First-principles data

Compound & Space group & System & Theory & Remark & Result \\
\hline
BN & F-43m & interstitial B, net spin 1 μB at charge +2 and 0 μB at charge +1 & DD-r2SCAN + one-dimensional multiphonon theory with HSE06 coupling & one charge is never the lowest (negative U); one vibration describes it poorly; such values missed their lab check badly, and real capture can be far faster & direct multiphonon capture cross-section at 300 K (hole capture at charge +1) 4.5e-18 cm² \\
alpha-quartz SiO2 & P3221 & C on O's site next to P on Si's site, net spin 2 μB at charge +1 and 1 μB at charge 0 & HSE06 + one-dimensional multiphonon theory & such values missed their lab check badly, and real capture can be far faster & direct multiphonon capture cross-section at 300 K (hole capture at charge 0) 1.1e-20 cm²; direct multiphonon capture cross-section at 150 K (hole capture at charge 0) 5.4e-21 cm²; direct multiphonon capture cross-section at 450 K (hole capture at charge 0) 3.4e-20 cm²; direct multiphonon capture coefficient at 300 K (hole capture at charge 0) 6e-14 cm³/s; activation energy of the capture cross-section near 300 K (hole capture at charge 0) 0.05 eV \\
rutile SnO2 & P42/mnm & N on O's site, net spin 1 μB at charge 0 and 0 μB at charge -1 & HSE06 + one-dimensional multiphonon theory & other routes probably dominate; such values missed their lab check badly, and real capture can be far faster & direct multiphonon capture cross-section at 300 K (hole capture at charge -1) 7.9e-19 cm²; direct multiphonon capture cross-section at 150 K (hole capture at charge -1) 1.8e-19 cm²; direct multiphonon capture cross-section at 450 K (hole capture at charge -1) 4.4e-18 cm²; direct multiphonon capture coefficient at 300 K (hole capture at charge -1) 7.8e-12 cm³/s; activation energy of the capture cross-section near 300 K (hole capture at charge -1) 0.09 eV \\
4H-SiC & P63mc & B on C's site next to a vacancy of Si, on the hexagonal site of C and the quasi-cubic site of Si, net spin 1 μB at charge -2 and 0 μB at charge -3 & DD-r2SCAN + one-dimensional multiphonon theory with HSE06 coupling & the same atoms are lower as another defect; such values missed their lab check badly, and real capture can be far faster & direct multiphonon capture cross-section at 300 K (electron capture at charge -2) 2.6e-20 cm² \\
rutile titanium(IV) oxide & P4$_2$/mnm & Mo replacing Ti (MoTi), spin-polarized, total moment 0 μB at charge state +2 and 1 μB at charge state +1 & r2SCAN + one-dimensional multiphonon theory with HSE06 coupling & depends on the cell's size; the host also self-traps holes; other routes probably dominate; depends on where the coupling is taken; such values missed their lab check badly, and real capture can be far faster & direct multiphonon capture cross-section at 300 K (hole capture at charge +1) 1.7e-19 cm² \\
β-gallium sesquioxide & C2/m & vacancy–Li defect pair (VO–LiGa), 6 O around the Ga site (mean 2.00 Å) and 3 Ga around the O site (mean 1.87 Å), M = 1 μ_B for charge -1, 0 μ_B for charge -2, charge -1 in its metastable form & DD-r2SCAN + one-dimensional multiphonon theory with HSE06 coupling & one charge is never the lowest (negative U); such values missed their lab check badly, and real capture can be far faster & direct multiphonon capture cross-section at 300 K (electron capture at charge -1) 7e-16 cm² \\
tetragonal SrTiO3 & I4/mcm & Tc on Ti's site, net spin 0 μB at charge +3 and 1 μB at charge +2 & HISS + one-dimensional multiphonon theory with HSE06 coupling & depends on the cell's size; may include a distortion of the host itself; from an extrapolated curve; other routes probably dominate; such values missed their lab check badly, and real capture can be far faster & direct multiphonon capture cross-section at 300 K (electron capture at charge +3) 5.1e-23 cm² \\
wurtzite gallium mononitride & P6$_3$mc & vacancy–As defect pair (VN–AsN), N↑ − N↓ equivalent to 0 μB at q = +3 and 1 μB at q = +2, higher-lying local minimum at q = +2 & HSE06 + one-dimensional multiphonon theory & one charge is never the lowest (negative U); from an extrapolated curve; other routes probably dominate; such values missed their lab check badly, and real capture can be far faster & direct multiphonon capture cross-section at 300 K (electron capture at charge +3) 1.1e-21 cm²; direct multiphonon capture cross-section at 150 K (electron capture at charge +3) 2.1e-23 cm²; direct multiphonon capture cross-section at 450 K (electron capture at charge +3) 3.2e-20 cm²; direct multiphonon capture coefficient at 300 K (electron capture at charge +3) 2.9e-14 cm³/s; activation energy of the capture cross-section near 300 K (electron capture at charge +3) 0.19 eV \\
monoclinic zirconium(IV) oxide & - & Cl replacing O (ClO), O site with Zr coordination number 3 and average bond distance 2.09 Å, supercell moment 1 μB for charge +2, 0 μB for charge +1 & HSE06 + one-dimensional multiphonon theory & one charge is never the lowest (negative U); the host also self-traps holes; from an extrapolated curve; such values missed their lab check badly, and real capture can be far faster & direct multiphonon capture cross-section at 300 K (hole capture at charge +1) 1.4e-18 cm²; direct multiphonon capture cross-section at 150 K (hole capture at charge +1) 2.4e-20 cm²; direct multiphonon capture cross-section at 450 K (hole capture at charge +1) 9.7e-18 cm²; direct multiphonon capture coefficient at 300 K (hole capture at charge +1) 9.1e-12 cm³/s; activation energy of the capture cross-section near 300 K (hole capture at charge +1) 0.14 eV \\
monoclinic hafnium(IV) oxide & - & H–S defect pair (H$_\text{i}$–S$_\text{O}$), O site with Hf coordination number 3 and average bond distance 2.08 Å, supercell moment 0 μB for charge +3, 1 μB for charge +2 & r2SCAN + one-dimensional multiphonon theory with HSE06 coupling & it has rearranged away from the named sites; one charge is never the lowest (negative U); the host also self-traps holes; other routes probably dominate; the repulsion is overstated; such values missed their lab check badly, and real capture can be far faster & direct multiphonon capture cross-section at 300 K (hole capture at charge +2) 3.2e-23 cm² \\
argutite (germanium(IV) oxide) & - & N replacing O (NO), N↑ − N↓ equivalent to 1 μB at q = +4 and 0 μB at q = +3, higher-lying local minimum at q = +3 & DD-r2SCAN + one-dimensional multiphonon theory with HSE06 coupling & it has rearranged away from the named sites; the same atoms are lower as another defect; one charge is never the lowest (negative U); the repulsion is overstated; such values missed their lab check badly, and real capture can be far faster & direct multiphonon capture cross-section at 300 K (hole capture at charge +3) 4.2e-22 cm² \\
elemental silicon-I & - & S–S defect pair (SSi–SSi), spin-polarized, total moment 1 μB at charge state +1 and 0 μB at charge state 0 & HSE06 + one-dimensional multiphonon theory & depends on the cell's size; from an extrapolated curve; other routes probably dominate; such values missed their lab check badly, and real capture can be far faster & direct multiphonon capture cross-section at 300 K (electron capture at charge +1) 4e-15 cm²; direct multiphonon capture cross-section at 150 K (electron capture at charge +1) 3.5e-15 cm²; direct multiphonon capture cross-section at 450 K (electron capture at charge +1) 5e-15 cm²; direct multiphonon capture coefficient at 300 K (electron capture at charge +1) 8.3e-08 cm³/s; activation energy of the capture cross-section near 300 K (electron capture at charge +1) 0.01 eV \\
wurtzite aluminium nitride & - & native Al interstitial (Al$_\text{i}$), spin-polarized, total moment 1 μB at charge state +2 and 0 μB at charge state +1 & r2SCAN + one-dimensional multiphonon theory with HSE06 coupling & one charge is never the lowest (negative U); other routes probably dominate; such values missed their lab check badly, and real capture can be far faster & direct multiphonon capture cross-section at 300 K (electron capture at charge +2) 1.6e-14 cm² \\
zircon (ZrSiO$_4$) & - & Al replacing Si (AlSi), spin-polarized, total moment 2 μB at charge state +1 and 1 μB at charge state 0 & HSE06 + one-dimensional multiphonon theory & the same atoms are lower as another defect; from an extrapolated curve; such values missed their lab check badly, and real capture can be far faster & direct multiphonon capture cross-section at 300 K (hole capture at charge 0) 5.4e-17 cm²; direct multiphonon capture cross-section at 150 K (hole capture at charge 0) 6.7e-18 cm²; direct multiphonon capture cross-section at 450 K (hole capture at charge 0) 1.6e-16 cm²; direct multiphonon capture coefficient at 300 K (hole capture at charge 0) 3.2e-10 cm³/s; activation energy of the capture cross-section near 300 K (hole capture at charge 0) 0.08 eV \\
ordered Hf$_{0.5}$Zr$_{0.5}$O$_2$ & Pc & H–C defect pair (H$_\text{i}$–C$_\text{O}$), O site, 2 Hf + 1 Zr neighbours at a mean 2.11 Å, net moment 1 μB at charge +2 and 0 μB at charge +1, metastable form at charge +1 & DD-r2SCAN + one-dimensional multiphonon theory with HSE06 coupling & it has rearranged away from the named sites; one charge is never the lowest (negative U); the host also self-traps holes; depends on where the coupling is taken; such values missed their lab check badly, and real capture can be far faster & direct multiphonon capture cross-section at 300 K (hole capture at charge +1) 7.8e-23 cm² \\
magnesium monoxide & Fm$\bar{3}$m & Mn replacing Mg (MnMg), spin-polarized, total moment 3 μB at charge state +2 and 4 μB at charge state +1 & HSE06 + one-dimensional multiphonon theory & the carrier changes its orbital on the way; other routes probably dominate; such values missed their lab check badly, and real capture can be far faster & direct multiphonon capture cross-section at 300 K (hole capture at charge +1) 1.5e-22 cm²; direct multiphonon capture cross-section at 150 K (hole capture at charge +1) 2e-23 cm²; direct multiphonon capture cross-section at 450 K (hole capture at charge +1) 3.4e-22 cm²; direct multiphonon capture coefficient at 300 K (hole capture at charge +1) 1.1e-15 cm³/s; activation energy of the capture cross-section near 300 K (hole capture at charge +1) 0.06 eV \\
θ-aluminum(III) oxide & C2/m & H interstitial (H$_\text{i}$), spin-polarized, total moment 0 μB at charge state +1 and 1 μB at charge state 0 & HSE06 + one-dimensional multiphonon theory & one charge is never the lowest (negative U); from an extrapolated curve; other routes probably dominate; such values missed their lab check badly, and real capture can be far faster & direct multiphonon capture cross-section at 300 K (electron capture at charge +1) 2.4e-16 cm²; direct multiphonon capture cross-section at 150 K (electron capture at charge +1) 3.1e-16 cm²; direct multiphonon capture cross-section at 450 K (electron capture at charge +1) 5.3e-16 cm²; direct multiphonon capture coefficient at 300 K (electron capture at charge +1) 4.5e-09 cm³/s; activation energy of the capture cross-section near 300 K (electron capture at charge +1) 0.02 eV \\
A-lanthanum sesquioxide & - & Ni replacing La (NiLa), spin-polarized, total moment 6 μB at charge state +3 and 5 μB at charge state +2 & HSE06 + one-dimensional multiphonon theory & the same atoms are lower as another defect; the spin is unsure; the host also self-traps holes; from an extrapolated curve; such values missed their lab check badly, and real capture can be far faster & direct multiphonon capture cross-section at 300 K (hole capture at charge +2) 2.5e-19 cm²; direct multiphonon capture cross-section at 150 K (hole capture at charge +2) 1.3e-20 cm²; direct multiphonon capture cross-section at 450 K (hole capture at charge +2) 9.9e-19 cm²; direct multiphonon capture coefficient at 300 K (hole capture at charge +2) 2e-12 cm³/s; activation energy of the capture cross-section near 300 K (hole capture at charge +2) 0.10 eV \\
hafnon (hafnium(IV) silicate) & - & Si-on-Hf antisite (SiHf), spin-polarized, total moment 0 μB at charge state 0 and 1 μB at charge state -1 & HSE06 + one-dimensional multiphonon theory & from an extrapolated curve; such values missed their lab check badly, and real capture can be far faster & direct multiphonon capture cross-section at 300 K (electron capture at charge 0) 4.2e-15 cm²; direct multiphonon capture cross-section at 150 K (electron capture at charge 0) 6.2e-15 cm²; direct multiphonon capture cross-section at 450 K (electron capture at charge 0) 3.2e-15 cm²; direct multiphonon capture coefficient at 300 K (electron capture at charge 0) 2e-08 cm³/s; activation energy of the capture cross-section near 300 K (electron capture at charge 0) -0.02 eV \\
cubic yttrium sesquioxide & - & Co replacing Y (CoY), on Y bonded to 6 O at 2.28 Å on average, magnetization 6 μB per cell at charge +2 and 5 μB per cell at charge +1, not the lowest-energy form at charge +1 & HSE06 + one-dimensional multiphonon theory & the same atoms are lower as another defect; the spin is unsure; a lower electronic state was found; the carrier changes its orbital on the way; the host also self-traps holes; from an extrapolated curve; such values missed their lab check badly, and real capture can be far faster & direct multiphonon capture cross-section at 300 K (hole capture at charge +1) 1.6e-19 cm²; direct multiphonon capture cross-section at 150 K (hole capture at charge +1) 9.1e-21 cm²; direct multiphonon capture cross-section at 450 K (hole capture at charge +1) 6e-19 cm²; direct multiphonon capture coefficient at 300 K (hole capture at charge +1) 1.1e-12 cm³/s; activation energy of the capture cross-section near 300 K (hole capture at charge +1) 0.09 eV \\
c-boron monoarsenide & - & vanadium replacing B, N↑ − N↓ equivalent to 2 μB at q = 0 and 3 μB at q = -1, higher-lying local minimum at q = -1 & HISS + one-dimensional multiphonon theory with HSE06 coupling & from an extrapolated curve; such values missed their lab check badly, and real capture can be far faster & direct multiphonon capture cross-section at 300 K (electron capture at charge 0) 2.8e-15 cm² \\
beta-trisilicon tetranitride & P6$_3$/m & vacancy–Al defect pair (VN–AlSi), N site with Si coordination number 3 and average bond distance 1.73 Å, supercell moment 0 μB for charge +2, 1 μB for charge +1 & HSE06 + one-dimensional multiphonon theory & one charge is never the lowest (negative U); from an extrapolated curve; other routes probably dominate; such values missed their lab check badly, and real capture can be far faster & direct multiphonon capture cross-section at 300 K (electron capture at charge +2) 2.7e-21 cm²; direct multiphonon capture cross-section at 150 K (electron capture at charge +2) 1.9e-22 cm²; direct multiphonon capture cross-section at 450 K (electron capture at charge +2) 2.9e-20 cm²; direct multiphonon capture coefficient at 300 K (electron capture at charge +2) 3.8e-14 cm³/s; activation energy of the capture cross-section near 300 K (electron capture at charge +2) 0.14 eV \\
zinc-blende indium monophosphide & F$\bar{4}$3m & Ta replacing In (TaIn), spin-polarized, total moment 1 μB at charge state +1 and 2 μB at charge state 0 & r2SCAN + one-dimensional multiphonon theory with HSE06 coupling & other routes probably dominate; depends on where the coupling is taken; such values missed their lab check badly, and real capture can be far faster & direct multiphonon capture cross-section at 300 K (electron capture at charge +1) 1.7e-19 cm² \\
indium gallium zinc oxide & P2/m & vacancy–Si defect pair (VIn–SiGa), cation-ordered model, 6-fold O-coordinated In site, mean neighbour distance 2.19 Å, spin moment 2 μB at charge +2 and 1 μB at charge +1 & HSE06 + one-dimensional multiphonon theory & the same atoms are lower as another defect; from an extrapolated curve; such values missed their lab check badly, and real capture can be far faster & direct multiphonon capture cross-section at 300 K (hole capture at charge +1) 1.3e-19 cm²; direct multiphonon capture cross-section at 150 K (hole capture at charge +1) 5.2e-21 cm²; direct multiphonon capture cross-section at 450 K (hole capture at charge +1) 5.9e-19 cm²; direct multiphonon capture coefficient at 300 K (hole capture at charge +1) 1e-12 cm³/s; activation energy of the capture cross-section near 300 K (hole capture at charge +1) 0.11 eV \\